{"formula": "CH3CHCH3* → CH3CCH3* + H* on Al/Cu-terminated η2-CuAl(001) (axes b < c < a)", "xc": "optB88-vdW//rev-vdW-DF2", "remark": "not checked against measurements", "ΔE_rxn (species adsorbed separately) [eV]": 0.57}
{"formula": "pristine GaP(110) surface", "case": "etch step (*P)2(*PCl)GaCl → the surface without it + GaCl(g) (GaCl leaving; once the site has reacted with 1 Cl2), lateral cell area of 1.25 nm²", "xc": "rev-vdW-DF2//r²SCAN+rVV10", "remark": "not checked against measurements; it's only for a move to another site", "energy change of the surface reaction up to the adsorbed products, without desorption [eV]": 1.42}
{"formula": "H-terminated Ge(001)-(2×1) under −1.5% biaxial strain", "case": "reaction H* + H* → H2(g) (recombinative desorption) at neighbouring atoms of two dimers in one row (Ge-H and Ge-H), 2.48 nm² slab cell", "xc": "RPBE//r²SCAN+rVV10", "remark": "not checked against measurements", "E_rxn to fully separated products [eV]": 1.08, "pre-desorption reaction energy (to adsorbed products) [eV]": 1.32, "desorption energy of the gaseous product [eV]": -0.24}
{"formula": "surface reaction SiH2I2* → SiH2I* + I* on CsCl-type RuSi (110), Ru/Si-terminated, carrying 14.4 Si per nm² beforehand", "case": "simulation cell of 0.97 nm² in the surface plane", "xc": "optB88-vdW//rev-vdW-DF2", "remark": "not checked against measurements; the surface itself rearranges", "ΔE_rxn (species adsorbed separately) [eV]": -0.82}
{"formula": "Si3H8* → SiH3SiH2SiH2* + H* on F-precovered, Si-terminated Mo3Si(110) (14.8 F/nm²)", "case": "simulation cell of 1.35 nm² in the surface plane", "xc": "RPBE//rev-vdW-DF2", "remark": "not checked against measurements; the surface itself rearranges; the layer rearranges into a lower form than its reference; it may split as it lands; the layer has a lower arrangement that the search missed; may include a further rebuilding of the surface", "ΔE_rxn (species adsorbed separately) [eV]": 0.41}
{"formula": "reaction (Cp)* → cyclo[CCHCHCHCH]* + H* on Sc/Si-terminated ScSi(010) (axes c < a < b)", "xc": "rev-vdW-DF2", "remark": "not checked against measurements", "ΔE_rxn (species adsorbed separately) [eV]": 0.44}
{"formula": "surface reaction Ni(CH3)Cl(ads) + H(ads) → NiCl(ads) + CH4(ads) on Ni(111)", "xc": "RPBE//rev-vdW-DF2", "remark": "this method puts whole depositions too far uphill", "ΔE_rxn (species adsorbed separately) [eV]": -0.19}
{"formula": "bond cleavage in HCOOH* to yield HCOO* and H* on Rh(211) with an acetylacetonate adlayer of 1.7 ligands nm⁻²", "case": "1.78 nm² cell, acac: acetylacetonate", "xc": "optB88-vdW//rev-vdW-DF2", "remark": "not checked against measurements", "ΔE_rxn (species adsorbed separately) [eV]": -0.88}